Relaxed structures from a DFT study of these cases:
- an N dangling bond (backed by two Si and one Ga) with O in place of the N near the interface of Si3N4 on the polar faces of Al0.25Ga0.75N
- an N dangling bond (backed by two Si and one Ga) near the interface of Si3N4 on the polar faces of Al0.25Ga0.75N

They can include metastable forms and reference structures, such as a clean host or a free molecule. Learned potentials proposed many of the starting structures, and made any amorphous part.

A periodic cell (Al20Ga55H20N145OSi50), relaxed in HSE06:
291
Lattice="11.4786 0 0 -0.4415 11.4701 0 -0.3003 -0.2072 23.7841" pbc="T T T"
H 7.301 10.312 0.02
N 10.199 1.202 0.473
N 0.04 6.633 0.532
N 9.175 4.411 0.676
N 6.992 1.981 0.802
N 3.832 2.715 0.831
N 0.752 3.524 0.834
N 6.09 5.027 0.764
N 2.124 8.9 0.848
N 10.564 9.682 0.83
N 4.305 11.076 0.769
N 8.306 7.373 0.92
N 5.245 8.042 0.917
N 1.637 0.416 0.96
N 3.1 5.807 0.965
N 7.473 10.42 1.008
Ga 8.745 2.498 1.241
Ga 10.142 7.858 1.335
Al 9.253 10.971 1.32
Ga 6.539 0.273 1.421
Ga 3.364 0.894 1.434
Al 0.406 1.68 1.355
Ga 5.688 3.191 1.397
Ga 10.953 4.873 1.393
Ga 7.834 5.573 1.442
Ga 1.788 7.051 1.375
Al 0.839 10.19 1.426
Ga 2.579 4.094 1.458
Al 4.764 6.268 1.455
Ga 6.989 8.631 1.546
Ga 3.901 9.33 1.496
N 9.229 10.936 3.238
N 0.358 1.756 3.273
N 8.793 2.514 3.253
N 10.965 4.845 3.308
N 10.103 7.839 3.296
N 0.862 10.074 3.333
N 6.527 0.203 3.371
N 3.495 0.953 3.383
N 5.662 3.32 3.357
N 2.575 4.053 3.406
N 7.827 5.545 3.367
N 4.827 6.327 3.377
N 1.733 7.111 3.373
N 3.898 9.32 3.422
N 6.95 8.611 3.455
Ga 1.688 0.446 3.916
Ga 10.099 1.241 3.943
Ga 6.999 2.011 3.926
Al 3.041 5.827 3.921
Ga 10.547 9.645 3.934
Ga 3.904 2.753 3.989
Ga 0.803 3.52 3.965
Ga 9.204 4.285 3.951
Al 6.09 5.053 3.976
Ga -0.033 6.605 3.995
Ga 8.332 7.339 3.98
Al 5.216 8.077 4.016
Al 2.139 8.851 4
Ga 7.454 10.433 3.971
Ga 4.346 11.142 4.035
N 1.695 0.457 5.892
N 10.098 1.224 5.897
N 6.989 1.954 5.902
N 3.895 2.746 5.932
N 0.775 3.54 5.922
N 9.254 4.296 5.904
N 6.109 5.039 5.862
N 2.999 5.839 5.851
N -0.031 6.553 5.946
N 8.337 7.356 5.918
N 5.193 8.125 5.895
N 2.164 8.847 5.902
N 10.536 9.645 5.886
N 7.423 10.451 5.923
N 4.369 11.126 5.987
Al 6.548 0.209 6.533
Ga 8.762 2.495 6.515
Ga 5.669 3.254 6.533
Ga 2.57 4.047 6.523
Al 10.984 4.797 6.527
Ga 7.875 5.553 6.501
Ga 4.774 6.316 6.515
Al 1.721 7.088 6.495
Ga 10.115 7.868 6.54
Ga 6.976 8.64 6.506
Al 3.895 9.36 6.525
Ga 0.832 10.142 6.549
Ga 9.211 10.912 6.545
Ga 3.454 0.96 6.565
Ga 0.387 1.733 6.558
N 6.537 0.211 8.438
N 10.993 4.782 8.427
N 7.83 5.546 8.438
N 1.723 7.087 8.388
N 3.922 9.322 8.415
N 3.424 0.994 8.527
N 0.418 1.695 8.53
N 8.759 2.498 8.46
N 5.632 3.278 8.492
N 2.611 4 8.486
N 4.827 6.309 8.475
N 10.109 7.901 8.484
N 6.946 8.621 8.451
N 0.846 10.184 8.522
N 9.212 10.908 8.497
Ga 9.201 4.305 9.035
Ga -0.039 6.591 9.039
Ga 8.313 7.354 9.019
Al 5.222 8.083 9.03
Ga 10.089 1.229 9.11
Ga 6.981 1.994 9.094
Al 3.899 2.751 9.105
Ga 0.846 3.507 9.135
Al 6.106 5.027 9.052
Ga 3.023 5.808 9.092
Ga 2.153 8.85 9.111
Ga 7.427 10.404 9.087
Ga 4.311 11.127 9.067
Al 1.718 0.446 9.169
Ga 10.559 9.687 9.194
N 6.128 4.993 10.945
N 8.34 7.376 10.927
N 5.209 8.078 10.917
N 3.903 2.757 11.004
N 9.203 4.312 10.966
N 2.966 5.834 11.037
N -0.023 6.615 10.975
N 7.429 10.406 11.05
N 4.264 11.038 11.007
N 1.685 0.44 11.09
N 10.069 1.288 11.052
N 7.04 1.977 11.065
N 0.822 3.486 11.144
N 2.172 8.793 11.079
N 10.554 9.743 11.213
Ga 10.977 4.838 11.531
Ga 6.464 0.163 11.595
Al 8.79 2.572 11.578
Ga 5.668 3.223 11.632
Ga 7.856 5.617 11.585
Ga 4.783 6.265 11.56
Ga 10.092 7.891 11.612
Ga 6.979 8.591 11.565
Al 3.921 9.255 11.603
Ga 3.473 0.958 11.707
Al 0.353 1.693 11.657
Al 1.669 7.057 11.679
Ga 2.61 4.052 11.791
Ga 9.129 11.022 11.759
Ga 0.938 10.106 11.869
H 0.231 1.491 13.231
H 3.694 1.112 13.286
N 6.102 0.034 13.428
N 8.973 2.96 13.377
O 10.72 5.242 13.447
N 8.066 5.764 13.496
N 5.014 6.1 13.455
N 1.367 7.121 13.549
N 9.984 7.799 13.503
N 6.97 8.275 13.45
N 4.038 8.673 13.552
N 5.577 3.141 13.733
N 2.959 4.287 13.654
N 9.027 0.013 13.804
N 1.553 9.808 13.813
H 6.546 3.399 13.947
Si 9.161 4.578 13.924
Si 8.382 7.406 14.008
Si 5.479 7.612 14.041
H 4.23 9.605 13.951
Si -0.236 6.804 14.115
H 0.398 2.778 14.216
Si 4.552 4.652 14.221
Si 2.359 8.323 14.316
H 9.327 10.996 14.359
Si 5.623 1.364 14.458
Si 6.964 11.206 14.489
Si 8.858 1.739 14.564
N 0.546 3.428 14.991
N 7.277 1.405 15.146
Si 2.154 3.928 15.107
Si 0.895 10.606 15.104
N 1.54 0.806 15.366
N 10.671 10.674 15.518
N 9.215 4.343 15.581
N 3.362 2.764 15.7
N 8.452 7.855 15.712
N 4.666 0.492 15.766
N 10.108 1.86 15.761
N 5.679 7.667 15.751
N 6.588 10.191 15.786
N -0.404 6.768 15.856
Si 10.635 3.487 15.996
N 4.708 4.846 15.951
N 2.797 8.048 16.005
Si -0.083 0.834 16.119
Si 3.027 1.2 16.132
H 9.027 5.117 16.2
N 1.949 5.267 16.254
Si 7.027 8.599 16.287
Si 9.797 7.582 16.742
Si 4.363 7.94 16.744
N 1.268 10.021 16.741
Si 4.527 3.354 16.838
Si 5.265 10.878 16.772
H 6.412 2.07 16.929
Si 0.489 5.748 17.002
Si 3.439 5.402 17.055
Si -0.382 10.215 17.137
Si 2.497 9.169 17.439
N 4.229 9.589 17.365
N 11.065 4.221 17.459
N 5.683 2.371 17.579
H 6.804 6.06 17.697
N -0.147 0.328 17.848
N 2.592 1.368 17.779
N 10.289 8.923 17.773
N 9.395 6.437 17.94
N 6.837 0.131 18.029
N 4.051 6.713 17.95
N 7.072 8.779 18.002
N 3.495 4.016 18.062
H 2.034 0.629 18.179
N 0.597 6.756 18.431
H 8.751 2.15 18.501
Si 7.925 6.001 18.649
Si 7.363 10.371 18.726
Si 2.673 2.739 18.792
Si 10.061 3.898 18.895
Si 5.898 1.291 19.008
N 9.646 2.218 18.976
N 8.353 4.438 19.197
Si 10.564 6.52 19.222
N 2.106 8.852 19.178
Si 10.364 0.695 19.266
N 8.975 10.681 19.343
Si 10.105 9.305 19.475
Si 6.497 8.134 19.565
Si 4.269 6.289 19.669
N 4.978 -0.057 19.81
N 1.302 3.038 19.823
Si 1.597 7.273 19.779
N 10.93 4.985 19.926
N 3.814 2.301 19.977
N 5.42 4.916 20.03
N 2.557 5.87 20.121
N 7.494 6.871 20.099
N 4.891 7.936 20.117
N 6.394 2.493 20.224
N 9.893 7.783 20.162
N 6.638 9.763 20.167
Si 7.103 4.062 20.292
N 2.137 0.326 20.355
N -0.029 9.897 20.426
Si 1.715 10.07 20.417
Si 1.123 4.666 20.464
Si 4.892 3.376 20.61
Si 4.781 9.749 20.649
Si 3.769 0.739 20.652
Si 1.127 1.607 20.901
H -0.388 10.709 20.942
N 10.987 0.943 20.992
Si 8.69 7.382 21.315
H 0.142 8.226 21.343
N 0.691 7.368 21.395
N 3.138 9.895 21.514
Si 7.26 10.097 21.765
N 8.373 0.28 22.017
N 7.346 4.328 22.032
N 0.77 4.832 22.179
N 9.542 6.035 22.21
N 8.197 8.748 22.175
H 7.567 0.832 22.327
N 4.064 0.944 22.331
N 4.506 3.647 22.267
N 5.529 10.154 22.252
Si 9.811 1.258 22.372
N 1.665 2.3 22.393
N 10.107 3.037 22.382
H 5.462 6.143 22.396
Si -0.17 6.243 22.489
Si 8.956 4.409 22.686
Si 5.761 4.752 22.792
Si 4.049 10.831 22.801
Si 3.419 2.415 22.893
Si 0.367 3.353 22.893
H 1.891 8.682 23.612
H 10.216 9.458 23.592
H 7.954 7.328 23.695
H 4.975 7.885 23.682

A periodic cell (Al20Ga55H20N145OSi50, charge +1, net moment 1 μB), relaxed in HSE06:
291
Lattice="11.4786 0 0 -0.4415 11.4701 0 -0.3003 -0.2072 23.7841" pbc="T T T"
H 7.297 10.303 0.023
N 10.198 1.203 0.472
N 0.04 6.633 0.534
N 9.173 4.411 0.678
N 6.991 1.98 0.803
N 3.831 2.716 0.833
N 0.752 3.524 0.835
N 6.088 5.025 0.767
N 2.123 8.899 0.85
N 10.563 9.681 0.831
N 4.303 11.078 0.77
N 8.305 7.371 0.924
N 5.244 8.041 0.921
N 1.636 0.416 0.961
N 3.099 5.805 0.968
N 7.47 10.418 1.01
Ga 8.743 2.498 1.243
Ga 10.14 7.857 1.337
Al 9.251 10.969 1.32
Ga 6.539 0.272 1.423
Ga 3.362 0.894 1.438
Al 0.405 1.679 1.356
Ga 5.687 3.189 1.401
Ga 10.952 4.872 1.396
Ga 7.833 5.572 1.446
Ga 1.787 7.05 1.378
Al 0.838 10.189 1.427
Ga 2.578 4.094 1.462
Al 4.762 6.267 1.46
Ga 3.9 9.33 1.498
Ga 6.988 8.629 1.551
N 9.227 10.933 3.239
N 0.357 1.753 3.275
N 8.792 2.511 3.255
N 10.963 4.842 3.311
N 10.102 7.835 3.298
N 0.86 10.071 3.335
N 6.527 0.2 3.373
N 3.494 0.951 3.386
N 5.661 3.317 3.362
N 2.574 4.049 3.411
N 7.825 5.542 3.371
N 4.825 6.323 3.382
N 1.732 7.107 3.377
N 3.897 9.317 3.425
N 6.948 8.608 3.459
Ga 1.686 0.442 3.914
Ga 10.097 1.237 3.941
Ga 6.998 2.007 3.926
Al 3.04 5.824 3.922
Ga 10.546 9.641 3.932
Ga 3.903 2.749 3.991
Ga 0.802 3.516 3.966
Ga 9.202 4.281 3.951
Al 6.088 5.05 3.978
Ga -0.034 6.602 3.995
Ga 8.331 7.336 3.981
Al 5.215 8.073 4.017
Al 2.138 8.848 4
Ga 7.453 10.43 3.97
Ga 4.345 11.138 4.035
N 1.693 0.451 5.894
N 10.096 1.218 5.897
N 6.988 1.949 5.905
N 3.894 2.74 5.938
N 0.774 3.534 5.927
N 9.252 4.291 5.906
N 6.107 5.033 5.867
N 2.997 5.832 5.857
N -0.032 6.548 5.95
N 8.335 7.35 5.921
N 5.191 8.118 5.9
N 2.163 8.84 5.906
N 10.534 9.64 5.887
N 7.422 10.445 5.925
N 4.368 11.119 5.99
Al 6.547 0.203 6.529
Ga 8.762 2.489 6.511
Ga 5.669 3.248 6.53
Ga 2.568 4.04 6.52
Al 10.982 4.792 6.524
Ga 7.874 5.548 6.498
Ga 4.772 6.31 6.514
Al 1.72 7.082 6.494
Ga 10.113 7.862 6.535
Ga 6.975 8.634 6.503
Al 3.893 9.354 6.523
Ga 0.83 10.136 6.545
Ga 9.21 10.906 6.54
Ga 3.452 0.951 6.56
Ga 0.384 1.726 6.552
N 6.536 0.203 8.439
N 10.99 4.775 8.428
N 7.827 5.539 8.441
N 1.722 7.076 8.395
N 3.919 9.313 8.418
N 3.422 0.983 8.529
N 0.416 1.685 8.531
N 8.759 2.491 8.46
N 5.632 3.27 8.497
N 2.61 3.991 8.495
N 4.823 6.3 8.483
N 10.108 7.892 8.484
N 6.943 8.612 8.452
N 0.844 10.175 8.523
N 9.211 10.9 8.496
Ga 9.198 4.297 9.028
Al 6.106 5.02 9.047
Ga -0.043 6.584 9.034
Ga 8.312 7.347 9.013
Al 5.221 8.076 9.026
Ga 10.087 1.22 9.105
Ga 6.984 1.984 9.084
Al 3.9 2.736 9.089
Ga 0.837 3.496 9.117
Ga 3.022 5.799 9.085
Ga 2.15 8.843 9.106
Ga 7.427 10.395 9.079
Ga 4.311 11.117 9.059
Al 1.715 0.436 9.164
Ga 10.557 9.678 9.185
N 8.338 7.368 10.925
N 5.204 8.066 10.92
N 3.908 2.739 11.005
N 9.202 4.304 10.965
N 6.127 4.989 10.95
N -0.025 6.607 10.976
N 7.43 10.397 11.046
N 4.265 11.026 11.006
N 1.682 0.43 11.092
N 10.069 1.281 11.052
N 7.041 1.968 11.063
N 0.82 3.478 11.143
N 2.965 5.813 11.06
N 2.169 8.779 11.081
N 10.552 9.733 11.209
Ga 10.97 4.833 11.525
Ga 6.467 0.151 11.585
Al 8.79 2.564 11.574
Ga 5.679 3.216 11.605
Ga 7.862 5.613 11.578
Ga 4.788 6.26 11.554
Ga 10.088 7.884 11.606
Ga 6.978 8.585 11.557
Al 3.916 9.245 11.596
Ga 3.472 0.93 11.703
Al 0.349 1.682 11.653
Ga 2.613 4.016 11.708
Al 1.662 7.049 11.678
Ga 9.131 11.011 11.748
Ga 0.93 10.092 11.86
H 0.238 1.53 13.234
H 3.689 1.109 13.279
N 6.119 0.031 13.422
N 8.961 2.958 13.376
O 10.705 5.238 13.444
N 6.962 8.268 13.446
N 8.047 5.759 13.497
N 4.975 6.104 13.469
N 9.98 7.792 13.499
N 1.38 7.078 13.56
N 4.029 8.671 13.553
N 3.009 4.249 13.698
N 9.04 0.007 13.801
N 5.599 3.142 13.751
N 1.535 9.782 13.813
H 6.584 3.38 13.919
Si 9.148 4.576 13.922
H 4.216 9.605 13.949
Si 8.376 7.403 14.008
Si 5.47 7.629 14.046
Si -0.245 6.796 14.116
H 0.403 2.817 14.205
Si 4.655 4.654 14.272
Si 2.354 8.312 14.323
H 9.342 10.991 14.355
Si 5.662 1.354 14.454
Si 6.98 11.194 14.485
Si 8.871 1.731 14.557
N 0.529 3.473 14.981
N 7.295 1.395 15.148
Si 0.891 10.601 15.099
Si 2.106 3.977 15.186
N 1.54 0.81 15.34
N 10.67 10.68 15.518
N 9.2 4.349 15.583
N 4.669 0.529 15.746
N 10.121 1.871 15.75
N 3.334 2.815 15.662
N 8.448 7.857 15.711
N 5.674 7.671 15.752
N 6.584 10.192 15.783
N -0.407 6.775 15.856
Si 10.617 3.502 16.003
N 4.745 4.855 15.98
N 2.795 8.048 16.012
Si -0.082 0.837 16.117
Si 3.027 1.213 16.088
H 9.009 5.128 16.196
N 1.958 5.31 16.274
Si 7.025 8.601 16.293
Si 9.793 7.59 16.746
Si 4.364 7.959 16.75
N 1.269 10.033 16.737
Si 4.544 3.366 16.85
Si 5.27 10.894 16.771
H 6.425 2.081 16.934
Si 0.475 5.773 17.018
Si 3.458 5.426 17.08
Si -0.381 10.222 17.139
Si 2.492 9.181 17.443
N 4.223 9.612 17.35
N 11.072 4.233 17.458
N 5.682 2.372 17.573
N 2.594 1.406 17.734
H 6.811 6.067 17.694
N -0.137 0.34 17.844
N 10.287 8.931 17.772
N 9.399 6.444 17.944
N 6.832 0.142 18.026
N 3.487 4.014 18.04
N 4.067 6.732 17.961
N 7.067 8.787 18.004
H 2.011 0.666 18.103
N 0.593 6.774 18.436
H 8.724 2.166 18.57
Si 7.927 6.009 18.653
Si 7.36 10.382 18.727
Si 2.675 2.74 18.795
Si 10.062 3.908 18.899
Si 5.888 1.295 19.018
N 9.655 2.229 18.967
N 8.356 4.446 19.198
Si 10.563 6.531 19.234
N 2.109 8.861 19.176
Si 10.367 0.705 19.266
N 8.976 10.694 19.333
Si 10.102 9.315 19.477
Si 6.501 8.144 19.573
Si 4.277 6.304 19.689
N 4.978 -0.058 19.807
N 1.313 3.046 19.823
Si 1.598 7.284 19.785
N 3.841 2.294 19.947
N 10.937 4.993 19.924
N 5.417 4.919 20.023
N 2.561 5.878 20.113
N 7.494 6.876 20.1
N 4.894 7.947 20.127
N 6.402 2.5 20.22
N 9.888 7.795 20.167
N 6.642 9.773 20.169
N 2.138 0.34 20.333
Si 7.108 4.069 20.298
N -0.028 9.907 20.42
Si 1.715 10.082 20.412
Si 1.127 4.673 20.47
Si 4.897 3.378 20.611
Si 3.77 0.738 20.651
Si 4.782 9.756 20.655
Si 1.127 1.611 20.902
H -0.388 10.717 20.939
N 10.989 0.948 20.989
Si 8.688 7.388 21.323
H 0.144 8.232 21.343
N 0.691 7.373 21.392
N 3.134 9.909 21.51
Si 7.259 10.106 21.771
N 8.373 0.288 22.017
N 7.344 4.335 22.034
N 0.773 4.837 22.18
N 9.543 6.039 22.208
N 8.193 8.754 22.177
H 7.569 0.836 22.34
N 4.062 0.951 22.326
N 4.502 3.649 22.263
N 5.526 10.163 22.252
Si 9.811 1.262 22.377
N 1.666 2.304 22.39
N 10.108 3.042 22.381
H 5.455 6.142 22.397
Si -0.17 6.246 22.495
Si 8.956 4.412 22.69
Si 5.758 4.753 22.797
Si 4.047 10.838 22.806
Si 3.417 2.419 22.898
Si 0.367 3.356 22.896
H 1.89 8.681 23.614
H 10.216 9.457 23.593
H 7.949 7.324 23.699
H 4.974 7.882 23.686
